{"formula": "orthorhombic BaMg5Sn2", "sg": "Immm", "xc": "r2SCAN", "r2SCAN electron-phonon resistivity at room temperature in the lowest-resistivity direction [uOhm cm]": 58.82, "ρ_max/ρ_min over crystal directions in r2SCAN": 1.52, "phonon-limited resistivity at 77 K from the Ziman formula (r2SCAN) [uOhm cm]": 12.01, "temperature coefficient of resistivity (TCR) due to electron-phonon scattering at room temperature, calculated with r2SCAN [% per K]": 0.359, "τ_Drude (300 K, r2SCAN) [fs]": 16.1, "ħω_p (r²SCAN) [eV]": 2.07}